Calculated properties

When monoclinic ordered Mo$_{0.5}$W$_{0.5}$SSe in Cm, no. 8 is calculated with RPA@r2SCAN, the energy of mixing from MoSSe and WSSe in the Cm structure is -2.93 meV/atom.